crystal, symmetry, case, theory, result
Th₂FeSe₅, "C2/c, monoclinic", at 600 K, r²SCAN, median mean free path of heat-carrying phonons 9.6 nm; median phonon group velocity (heat-carrying modes) 1.9 km/s; median relaxation time of heat-carrying phonons 4.1 ps
lead zirconate, "R3̄c, rhombohedral", electron transport, HSE06 + spin-orbit coupling, maximum S²σ/τ at 300 K for abs(S) ≥ 100 μV/K 9.2 ×10¹⁰ W/(m K² s); maximum S²σ/τ at 600 K for abs(S) ≥ 100 μV/K 31 ×10¹⁰ W/(m K² s)